Simulation summary

DFT (PBEsol) predicts that the (100) facet of MgAu8Al2 [C2/m] (13.8 Å thick film) has a γ_surf of 1.13 J/m^2.

PET-OMat-S (machine-learned potential) predicts that the (010) facet of Cu3O2F2 [P2_1/c] (6.0 Å thick film) has a γ_surf of 0.65 J/m^2.

DFT (PBEsol) predicts that the (10-10) surface of Y3CuAl5 [P-62m] (6.0 Å film) has a γ_surf of 1.49 J/m^2.

HSE06 hybrid DFT gives the (010) facet of Pd5NiGeSi2 [Amm2] (11.3 Å thick film) (remark: doubtful: it includes the strain energy of another functional's geometry) a γ_surf of 1.47 J/m^2.